{"compound": "AgCu3In", "space_group": "P-1", "system": "(001) surface, 12.1 Å film", "method": "DFT-LDA", "remark": "doubtful: it includes the strain energy of another functional's geometry", "surface energy [J/m2]": 1.2}
{"compound": "GaZnMg14", "space_group": "P-6m2, no. 187", "system": "neutral missing magnesium atom (next to 1 Ga, 10 Mg and 1 Zn), 48-atom cell, from the pure elements", "method": "OFR2", "remark": "doubtful: it includes the strain energy of another functional's geometry", "formation enthalpy [eV]": 0.7}
{"compound": "TiZr2N", "space_group": "Immm, no. 71", "method": "DFT-LDA", "density of states within about 0.4 eV of the Fermi energy [states/eV per atom]": 0.786}
{"compound": "SnHfS3Te", "space_group": "Cm, no. 8", "system": "neutral missing hafnium atom (4-fold site), 24-atom cell, from the pure elements", "method": "vdW-DF-C09", "remark": "doubtful: it includes the strain energy of another functional's geometry", "formation enthalpy [eV]": 5.5}
{"compound": "Ir2B3", "space_group": "P63/mmc", "system": "(10-10) surface, 5.4 Å film", "method": "HSE12", "calculated band-gap energy [eV]": 0.0}
{"compound": "Ta2La2O5Se2", "space_group": "I4/mmm, no. 139", "method": "MACE-MPA-0 (machine-learned potential)", "isotropic shear modulus μ (Hill approximation) [GPa]": 38.88, "Hill-averaged Young's modulus [GPa]": 100.2, "stiffness matrix element C11 [GPa]": 217.1, "stiffness matrix element C12 [GPa]": 70.12, "stiffness matrix element C13 [GPa]": 36.42, "stiffness matrix element C33 [GPa]": 82.70}
{"compound": "Sn4SeSTe2", "space_group": "Pm", "method": "r²SCAN", "average distance from S to its 3 nearest neighbors [Å]": 2.656, "average distance from Se to its 3 nearest neighbors [Å]": 2.767}
{"compound": "rutile SnO2 (101)", "space_group": "P42/mnm, no. 136", "system": "10.7 Å film", "method": "PBEsol+D3(BJ)", "calculated direct band gap [eV]": 0.622, "observed": "SnO2 (P42/mnm): band gap = 3.7 eV (n-type)"}
{"compound": "Mo4Nb", "space_group": "I4/m, no. 87", "system": "substitutional zirconium impurity at the niobium site, 1 in 5", "method": "MS0", "remark": "doubtful: it includes the strain energy of another functional's geometry", "substitutional energy [eV]": 0.3}
{"compound": "NiPdY4", "space_group": "C2/c, no. 15", "method": "PET-OMat-S (machine-learned potential)", "enthalpy of formation [eV/atom]": -0.4}
{"compound": "Ba2ScPd4Sn3", "space_group": "P-4m2", "system": "neutral Pd-on-Sn antisite (5-fold site), 30-atom cell", "method": "HSEsol", "density of states within about 0.4 eV of the Fermi energy [states/eV per atom]": 0.510}
{"compound": "Sc2PdAg", "space_group": "P4/mmm", "system": "(110) surface, 7.0 Å film", "method": "r²SCAN", "surface energy [J/m2]": 1.2}
{"compound": "CuV4Te8 (001)", "space_group": "F-43m, no. 216", "system": "16.1 Å film", "method": "r²SCAN", "magnetization M [μ_B/atom]": 0.5}
{"compound": "GaNiO3", "space_group": "R-3, no. 148", "method": "GGA-PBEsol", "S-wave velocity of the polycrystalline material [km/s]": 2.958, "Debye temperature from elastic constants [K]": 472.8}
{"compound": "Ga5CuCo4 (110)", "space_group": "P4/mmm, no. 123", "system": "8.0 Å film", "method": "HSE", "remark": "doubtful", "DOS spin polarization near EF [%]": -0.46}
{"compound": "Ag4Cu5", "space_group": "P3m1", "method": "LAK", "density of states within about 0.4 eV of the Fermi energy [states/eV per atom]": 0.283}
{"compound": "FeSc4Te (001)", "space_group": "C2/c, no. 15", "system": "7.6 Å film", "method": "r2SCAN+rVV10", "remark": "doubtful: it includes the strain energy of another functional's geometry", "surface energy [J/m2]": 1.4}
{"compound": "MoW2Ta3", "space_group": "Cmmm, no. 65", "system": "neutral antisite tantalum on the tungsten sublattice (site 2 of 3), 36-atom cell", "method": "GGA-PBEsol", "density of states within about 0.4 eV of the Fermi energy [states/eV per atom]": 0.748}
{"compound": "TiSrF6 (110)", "space_group": "Fm-3m, no. 225", "system": "9.1 Å film", "method": "HSE", "calculated direct band gap [eV]": 5.320}
{"compound": "HgAg2SI2 (100)", "space_group": "Cmc21, no. 36", "system": "20.3 Å film", "method": "r2SCAN+rVV10", "EA [eV]": 4.3}
{"compound": "RuBa2LiO6 (110)", "space_group": "Fm-3m, no. 225", "system": "11.3 Å film", "method": "r2SCAN+D3(BJ)-ATM", "magnetization M [μ_B/atom]": 0.1}
{"compound": "Y2Ir3GaSi4", "space_group": "P-4m2", "system": "neutral Si vacancy (site 3 of 3), 30-atom cell, from the pure elements", "method": "r²SCAN", "remark": "doubtful: a label or description may not fit the structure that was computed", "formation enthalpy [eV]": 1.2}
{"compound": "ZnCu3", "space_group": "I4/mmm, no. 139", "system": "substitutional cadmium impurity at the zinc site, 1 in 9", "method": "r2SCAN+D3(BJ)-ATM", "density of states within about 0.4 eV of the Fermi energy [states/eV per atom]": 0.271}
{"compound": "laurionite-type SrHOI (010)", "system": "10.5 Å film", "method": "r²SCAN", "ionization potential (IP) [eV]": 5.4}